A Pt dopant on a Pd site in TaPdCu$_4$ (F$\bar{4}$3m, cubic) (substitution level 1/4) was studied in BLYP (remark: doubtful: it includes the strain energy of another functional's geometry), where its substitution energy E$_{sub}$ equals -0.47 eV.

Within HSEsol, HoNi2Ge2 (I4/mmm, #139) (remark: not the ground state) is found to have a magnetic moment per atom of 0.98 μB/atom.

Within r2SCAN, a slab model of the (11$\bar{2}$0) surface of In$_4$NP$_3$ (roughly 10 Å in thickness, outermost P sites occupied by As) is found to have a calculated bandgap energy of 0.88 eV.

A neutral vacant O site (next to 1 Ta) in Ba$_2$TaO$_4$ (I4/mmm, tetragonal) (supercell size: 35 atoms) was studied in PBEsol, where its mean radial shift ⟨Δr⟩ of the defect's first neighbours (negative if inward) equals 0.011 Å and its largest atomic shift in the host crystal equals 0.053 Å.

Within r2SCAN, a (100) film of SrScHfPt2 (about 9 Å thick, with Ir for the outermost Pt) is found to have a vacuum work function of 3.26 eV.

Within SevenNet-0 (machine-learned potential), In substituting for Si (5-fold site) in La2Pt4CuSi3 (C222) (1 in 9) is found to have a substitution energy E$_{sub}$ of 0.83 eV.

La$_2$Au$_3$AgAl$_4$ (C222, orthorhombic) was studied in PBEsol, where its density of states within about 0.4 eV of the Fermi energy equals 0.548 states/eV per atom.

Within LDA, an isolated sheet of GeSSe (Pmm2, orthorhombic) (N = 3 layers) is found to have a cleavage energy of 0.23 J/m2.